Calculated properties

At the PBEsol level, MnCo3PbSi3 in R3 shows a mean density of states in a window of roughly ±0.2 eV centred on EF of 0.587 states/eV per atom, a spin polarization near the Fermi level of -59.71 % and a highest spin magnetic moment among all atomic sites of 1.477 μB.

At the r²SCAN level, B2 MnPd shows a highest spin magnetic moment among all atomic sites of 4.175 μB. As measured, MnPd (CuAuI type, P4/mmm) has an ordered moment of 4.4 μB (for Mn, 298 K, neutron diffraction).